Relaxed structures from a DFT study of Pt(MeCp)Me3 adsorbed on a free monolayer of WS2

They can include metastable forms and reference structures, such as a clean host or a free molecule. Learned potentials proposed many of the starting structures, and made any amorphous part.

A slab (C9H16PtS32W16), relaxed in r2SCAN+rVV10 with the first atom held:
74
Lattice="12.6823 0 0 -6.3411 10.9832 0 0 0 24" pbc="T T F"
S 1.585 0.915 5
S 4.755 0.916 5.004
S 7.924 0.917 5.004
S 11.095 0.915 5.002
S -0.001 3.662 4.998
S 3.171 3.661 5.003
S 6.34 3.661 5.005
S 9.508 3.661 5.003
S -1.587 6.408 5.001
S 1.584 6.407 5
S 4.755 6.405 5.003
S 7.924 6.406 5.004
S -3.172 9.153 5.002
S -0.002 9.154 5.002
S 3.169 9.153 5.002
S 6.34 9.152 5.003
W 0 1.832 6.562
W 3.168 1.83 6.565
W 6.339 1.831 6.568
W 9.51 1.831 6.565
W -1.587 4.577 6.562
W 1.584 4.577 6.562
W 4.754 4.576 6.567
W 7.925 4.576 6.567
W -3.172 7.323 6.564
W -0.001 7.322 6.563
W 3.169 7.321 6.563
W 6.34 7.322 6.565
W -4.757 10.069 6.565
W -1.587 10.068 6.565
W 1.583 10.069 6.564
W 4.755 10.067 6.564
S 1.582 0.917 8.124
S 4.752 0.915 8.13
S 7.926 0.914 8.129
S 11.099 0.917 8.124
S -0.001 3.665 8.123
S 3.166 3.66 8.128
S 6.339 3.661 8.13
S 9.513 3.662 8.128
S -1.586 6.407 8.126
S 1.583 6.406 8.126
S 4.754 6.408 8.129
S 7.926 6.408 8.128
S -3.171 9.152 8.127
S -0.002 9.152 8.127
S 3.166 9.15 8.123
S 6.34 9.152 8.128
H -0.117 1.995 10.478
H -4.785 9.925 10.532
H 4.51 9.979 10.466
H 10.105 1.724 10.777
H 2.543 0.319 11.068
H 1.522 2.211 11.129
C 0.48 2.024 11.392
C -4.457 10.499 11.401
C 4.679 10.135 11.52
H 8.705 1.14 11.671
C 9.759 1.416 11.765
H 0.123 2.836 12.03
H 5.819 8.309 12.13
H -3.903 9.844 12.077
C 10.551 0.265 12.285
Pt 0.216 0.235 12.368
H 9.824 2.275 12.433
C 5.347 9.239 12.41
H 2.434 1.445 13.196
C 10.95 0.059 13.633
C 1.582 1 13.71
C 5.308 9.792 13.712
H 1.093 1.765 14.315
H 1.938 0.195 14.354
H 10.737 0.723 14.457
H 5.727 9.351 14.603

A slab (C9H16PtS32W16), relaxed in r2SCAN+rVV10 with the first atom held:
74
Lattice="12.6823 0 0 -6.3411 10.9832 0 0 0 24" pbc="T T F"
S 1.585 0.915 5
S 4.756 0.915 5.003
S 7.927 0.916 5.005
S 11.098 0.916 5.005
S 0 3.659 4.999
S 3.172 3.659 5.001
S 6.342 3.66 5.002
S 9.512 3.66 5.002
S -1.585 6.406 5
S 1.586 6.408 5
S 4.756 6.407 5.002
S 7.925 6.407 5.001
S -3.169 9.153 5
S 0.001 9.154 5.002
S 3.171 9.155 5.003
S 6.339 9.152 5.002
W 0.002 1.831 6.566
W 3.17 1.829 6.564
W 6.341 1.83 6.566
W 9.513 1.831 6.567
W -1.584 4.575 6.563
W 1.585 4.575 6.56
W 4.756 4.576 6.564
W 7.927 4.576 6.564
W -3.171 7.322 6.561
W -0.001 7.323 6.562
W 3.172 7.323 6.563
W 6.341 7.322 6.564
W -4.755 10.067 6.561
W -1.585 10.068 6.564
W 1.586 10.068 6.566
W 4.757 10.068 6.566
S 1.586 0.91 8.125
S 4.755 0.915 8.128
S 7.927 0.916 8.129
S 11.099 0.917 8.13
S 0.003 3.663 8.125
S 3.17 3.662 8.126
S 6.342 3.662 8.127
S 9.512 3.663 8.127
S -1.587 6.407 8.123
S 1.586 6.405 8.12
S 4.755 6.407 8.127
S 7.927 6.407 8.126
S -3.171 9.152 8.126
S -0.001 9.153 8.127
S 3.171 9.152 8.129
S 6.343 9.153 8.127
H 0.051 7.084 10.528
H 1.667 2.658 10.583
H -1.315 4.8 10.588
H 0.065 1.908 10.756
H -1.667 3.09 10.922
H 2.364 5.682 10.889
C 0.91 2.335 11.3
C -1.414 4.049 11.376
C -0.024 7.258 11.601
H 0.32 8.278 11.795
H 1.335 1.567 11.949
C 1.945 5.587 11.88
H -1.077 7.201 11.883
H -2.22 4.341 12.053
Pt 0.356 3.97 12.421
C 0.8 6.277 12.363
H 11.488 1.877 12.943
H 3.334 4.145 12.896
C 2.465 4.782 12.948
C -0.636 2.574 13.567
C 0.595 5.885 13.721
C 1.639 4.974 14.079
H 0.093 2.017 14.157
H -1.328 3.09 14.234
H -0.184 6.252 14.372
H 1.759 4.496 15.039

A slab (C9H16PtS32W16), relaxed in r2SCAN+rVV10 with the first atom held:
74
Lattice="12.6823 0 0 -6.3411 10.9832 0 0 0 24" pbc="T T F"
S 1.585 0.915 5
S 4.758 0.913 5.007
S 7.925 0.914 5.01
S 11.094 0.914 5.005
S -0.001 3.664 5.006
S 3.17 3.664 5.006
S 6.341 3.662 5.009
S 9.51 3.663 5.009
S -1.586 6.41 5.011
S 1.585 6.408 5.012
S 4.755 6.409 5.01
S 7.926 6.408 5.011
S -3.17 9.153 5.01
S 0 9.152 5.012
S 3.169 9.152 5.012
S 6.34 9.153 5.009
W -0.001 1.831 6.564
W 3.169 1.83 6.564
W 6.34 1.831 6.572
W 9.511 1.831 6.569
W -1.586 4.577 6.57
W 1.585 4.575 6.571
W 4.756 4.577 6.57
W 7.926 4.577 6.572
W -3.171 7.324 6.574
W -0.001 7.322 6.575
W 3.17 7.322 6.575
W 6.341 7.323 6.572
W -4.757 10.072 6.57
W -1.586 10.069 6.573
W 1.585 10.068 6.574
W 4.756 10.069 6.571
S 1.584 0.922 8.124
S 4.751 0.918 8.133
S 7.926 0.917 8.134
S 11.098 0.918 8.13
S -0.002 3.657 8.13
S 3.173 3.656 8.13
S 6.34 3.661 8.134
S 9.512 3.66 8.133
S -1.587 6.406 8.136
S 1.585 6.404 8.137
S 4.756 6.406 8.136
S 7.925 6.408 8.135
S -3.174 9.157 8.135
S -0.001 9.154 8.137
S 3.172 9.154 8.136
S 6.343 9.155 8.134
H 1.598 4.205 10.565
H 5.866 10.49 11.066
C 0.317 0.233 11.175
H -0.788 2.188 11.182
C 0.147 1.651 11.254
H -4.195 9.947 11.263
C -4.644 10.928 11.291
C 2.394 1.191 11.434
C 1.439 2.244 11.404
H 3.462 1.317 11.529
C 1.723 3.702 11.528
H 2.745 3.877 11.864
H 1.042 4.179 12.235
Pt 0.999 0.894 13.295
H 11.182 0.472 13.924
H -3.958 9.889 14.284
H 5.807 10.005 14.308
C 12.112 0.111 14.368
H 0.066 3.001 14.539
H 1.849 3.055 14.479
H 3.144 0.451 14.744
C 0.981 2.421 14.67
C -4.143 10.899 14.652
H 12.148 0.412 15.414
H -4.614 10.838 15.632
H 1.027 2.056 15.695

A slab (C9H16PtS32W16), relaxed in r2SCAN+rVV10 with the first atom held:
74
Lattice="12.6823 0 0 -6.3411 10.9832 0 0 0 24" pbc="T T F"
S 1.585 0.915 5
S 4.757 0.916 5.005
S 7.927 0.916 5.008
S 11.096 0.916 5.006
S 0 3.662 5.007
S 3.17 3.663 5.006
S 6.342 3.662 5.008
S 9.512 3.662 5.009
S -1.584 6.407 5.009
S 1.585 6.408 5.009
S 4.755 6.407 5.008
S 7.927 6.407 5.008
S -3.168 9.152 5.004
S 0.001 9.153 5.009
S 3.169 9.153 5.008
S 6.338 9.152 5.004
W 0.002 1.829 6.566
W 3.169 1.829 6.566
W 6.341 1.831 6.569
W 9.512 1.831 6.571
W -1.585 4.576 6.571
W 1.585 4.576 6.57
W 4.756 4.577 6.569
W 7.926 4.577 6.571
W -3.17 7.323 6.569
W 0 7.323 6.572
W 3.17 7.323 6.571
W 6.34 7.323 6.569
W -4.756 10.068 6.562
W -1.585 10.069 6.568
W 1.585 10.069 6.571
W 4.755 10.07 6.568
S 1.586 0.91 8.123
S 4.754 0.918 8.131
S 7.926 0.917 8.133
S 11.1 0.916 8.133
S 0.001 3.658 8.132
S 3.17 3.659 8.131
S 6.34 3.661 8.133
S 9.512 3.661 8.133
S -1.586 6.408 8.134
S 1.585 6.407 8.134
S 4.756 6.407 8.133
S 7.926 6.409 8.132
S -3.171 9.156 8.129
S -0.002 9.155 8.133
S 3.171 9.154 8.133
S 6.34 9.157 8.127
H -4.917 8.532 10.544
H 3.204 2.504 11.122
C 2.542 1.657 11.218
H -2.393 10.885 11.225
C 2.937 0.279 11.275
C 1.131 1.707 11.303
H 0.526 2.601 11.292
C 0.642 0.366 11.419
C -4.577 10.466 11.394
H 12.288 0.068 11.484
C -4.623 8.979 11.498
H -3.646 8.574 11.765
H 7.335 8.656 12.247
Pt 1.928 0.855 13.311
H 3.799 2.519 14.067
H -0.318 1.751 14.297
H 4.31 0.847 14.417
H -3.842 9.526 14.373
C 3.481 1.555 14.466
H 0.964 2.969 14.532
C 0.719 1.908 14.599
H -5.548 9.933 14.706
C -4.526 10.317 14.688
H 3.182 1.682 15.505
H 0.844 1.577 15.629
H -4.251 10.644 15.69

A slab (C9H16PtS32W16), relaxed in r2SCAN+rVV10 with the first atom held:
74
Lattice="12.6823 0 0 -6.3411 10.9832 0 0 0 24" pbc="T T F"
S 1.585 0.915 5
S 4.756 0.918 4.999
S 7.927 0.916 5.004
S 11.096 0.915 5.004
S 0 3.661 5.004
S 3.17 3.663 5.004
S 6.341 3.662 5.004
S 9.511 3.661 5.005
S -1.585 6.406 5.002
S 1.586 6.406 5.005
S 4.755 6.407 5.005
S 7.925 6.407 5.003
S -3.17 9.152 4.995
S 0.003 9.151 5
S 3.171 9.152 5.004
S 6.34 9.152 5.002
W 0 1.83 6.565
W 3.169 1.83 6.563
W 6.34 1.831 6.565
W 9.512 1.83 6.567
W -1.585 4.576 6.566
W 1.585 4.576 6.567
W 4.756 4.576 6.567
W 7.926 4.577 6.566
W -3.17 7.324 6.562
W -0.001 7.321 6.565
W 3.17 7.322 6.568
W 6.341 7.322 6.566
W -4.753 10.067 6.561
W -1.585 10.068 6.558
W 1.585 10.067 6.565
W 4.756 10.068 6.566
S 1.586 0.912 8.127
S 4.752 0.914 8.123
S 7.925 0.914 8.128
S 11.098 0.915 8.129
S -0.001 3.66 8.129
S 3.17 3.659 8.129
S 6.341 3.66 8.129
S 9.512 3.662 8.129
S -1.588 6.408 8.128
S 1.584 6.407 8.129
S 4.756 6.407 8.13
S 7.928 6.409 8.128
S -3.165 9.156 8.118
S -0.003 9.152 8.124
S 3.17 9.153 8.129
S 6.344 9.154 8.127
H -0.26 10.812 10.56
H -3.66 6.966 11.15
C -3.335 7.993 11.225
H -5.254 9.125 11.218
H -1.097 7.812 11.294
C -1.977 8.438 11.315
C -4.176 9.13 11.267
H 2.666 0.334 11.418
C -1.984 9.864 11.401
C -3.34 10.291 11.377
C -0.784 10.741 11.517
H 5.278 0.768 11.819
H -0.075 10.349 12.249
Pt -3.074 8.985 13.308
H -2.319 6.603 14.067
H 7.175 9.315 14.211
H 8.623 6.811 14.399
C -3.077 7.283 14.461
H -1.588 10.795 14.456
H -0.816 9.193 14.618
C -4.54 9.649 14.59
H -4.518 10.739 14.625
C -1.757 9.742 14.691
H -2.851 7.502 15.504
H -4.4 9.256 15.596
H -2.136 9.664 15.71
